DFT results

- BuPO3H2 adsorbed on hydroxylated monoclinic HfO2(-111), with 2.3 terminal OH and 2.3 bridging OH per nm², coverage 0.76 per nm², reacted: split into C4H10PO3 (on Hf) and H (on O), 1 O-H bond opened: ωB97M-V//r2SCAN+rVV10 (remark: not checked against measurements; other products may be lower) energy of reactive adsorption from the gas phase, negative for exothermic adsorption -3.67 eV
- HCl adsorbate on a bare α-Al2O3(1-102) slab, coverage 0.82 per nm², reacted: split into Cl (on Al) and H (on O), 1 Cl-H bond opened: RPBE-D3//r2SCAN+rVV10 (remark: not checked against measurements; other products may be lower) energy of reactive adsorption from the gas phase, negative for exothermic adsorption -1.88 eV
- acetone adsorbed on amorphous SiO2 with 4.1 Si-CH3 per nm², coverage 0.69 per nm², reacted: C4H9O (with CH3 from the surface, on Si): rev-vdW-DF2//r2SCAN+rVV10 (remark: not checked against measurements; one small patch, and a learned potential made the glass; other products may be lower) energy of reactive adsorption from the gas phase, negative for exothermic adsorption -1.50 eV
- Cl2 adsorbed on Si(100)-(2×1), with one F on each dimer atom, coverage 0.85 per nm², reacted: split into 2 × Cl (on Si), 1 Cl-Cl bond opened: rev-vdW-DF2//r2SCAN+rVV10 (remark: not checked against measurements; other products may be lower) energy of reactive adsorption from the gas phase, negative for exothermic adsorption -3.49 eV
- CF3COOH on H-precovered Ru(0001) at one monolayer, H in fcc hollows, coverage 0.99 per nm², reacted: C2H2O2F3 (with H from the surface, on Ru): r2SCAN+rVV10 (remark: not checked against measurements; other products may be lower) energy of reactive adsorption from the gas phase, negative for exothermic adsorption -0.58 eV
- SF6 adsorbed at the bare TiN(111) surface terminated by Ti atoms, coverage 1.08 per nm², reacted: split into SF (on Ti) and 5 × F (on Ti), 5 S-F bonds opened: r2SCAN+rVV10 (remark: this method missed its lab check; the slab's magnetism is unchecked; the slab's magnetism is probably much exaggerated; other products may be lower) energy of reactive adsorption from the gas phase, negative for exothermic adsorption -20.13 eV
- hexafluoroacetylacetone (enol) adsorbed on hydroxylated monoclinic ZrO2(-111), with 4.5 bridging OH per nm², coverage 0.75 per nm², reacted: split into C5HO2F6 (on Zr) and H (on O), 1 O-H bond opened: RPBE-D3//r2SCAN+rVV10 (remark: not checked against measurements; other products may be lower) energy of reactive adsorption from the gas phase, negative for exothermic adsorption -1.46 eV
- SiH2Cl2 adsorbed on chlorinated rutile TiO2(110) with 2.6 terminal and 2.6 bridging Cl per nm², coverage 0.87 per nm², reacted: split into SiHCl2 (on O) and H (on Cl), 1 Si-H bond opened: rev-vdW-DF2//r2SCAN+rVV10 (remark: not checked against measurements; depends on the slab's thickness; other products may be lower) energy of reactive adsorption from the gas phase, negative for exothermic adsorption -0.77 eV